Zr2NiGe2 (C2/m, no. 12), Fe-on-Ni substitution (Fe_Ni), site fraction 1/6 by SevenNet-0 (machine-learned potential) => substitutional energy 0.57 eV
PtNiCu2Al6 (P3m1, no. 156), neutral Cu monovacancy (V_Cu) (next to 8 Al and 3 Pt), 30-atom supercell by r2SCAN+SOC => near-Fermi-level density of states (DOS, window half-width ≈ 0.4 eV) 0.197 states/eV per atom
Li6UO6 (R-3m, no. 166), Cl-on-O substitution (Cl_O), site fraction 1/24 by DD-r2SCANH (remark: doubtful) => calculated largest gap near EF 4.290 eV
Hf2ZrPd4Si4 (C2/m, no. 12), neutral native Si interstitial (Si_i), supercell size: 33 atoms, reference: pure elements by OFR2 (remark: doubtful: it includes the strain energy of another functional's geometry) => E_f 2.87 eV
Y3Rh2NiIn3 (P31m, no. 157) by DFT (r2SCAN) => near-Fermi-level density of states (DOS, window half-width ≈ 0.4 eV) 0.617 states/eV per atom
Ti2NiAl3, (10-10)-oriented film, thickness: approx. 9 Å, indexing: ordered cell by PBEsol+DMFT => maximum dynamically screened moment of a d shell in the paramagnetic state 0.439 μ_B, largest instantaneous d-shell moment m_inst 1.710 μ_B, quasiparticle mass renormalisation 1.326
La2Zr2O5Te2 (I4/mmm, no. 139) by DFT (PBEsol) => lowest optical-branch frequency at the BZ center (negative for an imaginary mode) 43.16 1/cm
Ca2MgAu (P4/mmm, no. 123), neutral Ca antisite on the Mg site (Ca_Mg), supercell size: 32 atoms, reference: pure elements by DFT-LDA (remark: doubtful: it includes the strain energy of another functional's geometry) => E_f 0.02 eV
ZrPd3 (I4/mmm, no. 139), neutral Zr antisite on the Pd site (Zr_Pd) (site 2 of 2), 32-atom supercell, Zr-rich conditions by DFT (r2SCAN) => E_f -0.14 eV
Ti5Ru4Rh(1 1 0) (P4/mmm, no. 123), 4.3 Å thick film by HSE12 => WF 4.39 eV
CrFe2Pd8(1 0 0) (C2/m, no. 12), 13.2 Å thick film by hybrid DFT (HSE06) (remark: not the ground state) => near-Fermi-level density of states (DOS, window half-width ≈ 0.2 eV) 0.284 states/eV per atom, spin polarization P close to the Fermi level -28.73 %, highest spin moment of any atom 3.769 μ_B
NbSe2 (P63/mmc, no. 194), Hf-on-Nb substitution (Hf_Nb) (site 1 of 2), site fraction 1/12 by OFR2 (remark: doubtful: it includes the strain energy of another functional's geometry) => substitutional energy -1.19 eV